DFT results

compound & space group & system & functional & remark & result \\
\hline
Nb-W-Mo compound NbW$_{2}$Mo$_{4}$ & Fmmm & (100) surface plane, 4.7 Å film & PET-OMat-S (machine-learned potential) & - & surface energy 3.21 J/m² \\
InGa$_{5}$As$_{5}$Sb & Pm & neutral vacant gallium site (site 2 of 5), 24-atom cell, from the pure elements & DFT (r2SCAN) & doubtful & defect formation energy 3.41 eV \\
Mg-Cu-Zn compound Mg$_{4}$Cu$_{2}$Zn & R-3m & - & hybrid DFT (HSE06) & - & density of states within about 0.2 eV of the Fermi level 0.251 states/eV per atom \\
CuTiGe & P63mc & (11-20) surface, 6.1 Å film & hybrid DFT (HSE06) & - & work function 4.42 eV \\
keatite (SiO$_{2}$) & P4$_{3}$2$_{1}$2 & ytterbium substitutional on silicon (site 1 of 2), 1 in 12 & HISS & - & theoretical gap between filled and empty levels 0.000 eV; net spin moment of the cell 2 μB; largest spin moment on one atom 0.997 μB \\
spinel Co$_{3}$O$_{4}$ & - & neutral interstitial oxygen, 28-atom cell & DFT (PBEsol) & - & net spin moment of the cell 0.000 μB; largest spin moment on one atom 2.118 μB \\
Pt-Au-Ag compound PtAuAg$_{2}$ & R-3m & (11-20) surface plane, 4.2 Å film & TM & doubtful & density of states within about 0.2 eV of the Fermi level 0.587 states/eV per atom \\
Sc4GaC2Sb & P-6m2 & (11-20) surface, 8.3 Å film & DFT-LDA & - & density of states within about 0.2 eV of the Fermi level 0.401 states/eV per atom \\
vanadium gold sulfide (V$_{2}$AuS$_{4}$) & Imm2 & (110) surface plane, 15.3 Å film & rMS-RPBEl & - & work function 4.73 eV \\
zirconium oxide (Zr$_{6}$O$_{11}$) & Pmm2 & - & CAM-B3LYP & doubtful & theoretical widest gap near the Fermi level 3.871 eV \\
In$_{3}$AlAs$_{2}$Sb$_{2}$(11-20) & P3m1 & 8.8 Å film & DFT (r2SCAN) & - & electron affinity 3.73 eV \\
lanthanum yttrium indium telluride (LaY$_{2}$In$_{3}$Te$_{6}$) & C2/m & chlorine substitutional on tellurium (site 2 of 2), 1 in 18 & r2SCAN+SOC & doubtful: it includes the strain energy of another functional's geometry & substitution energy -0.36 eV \\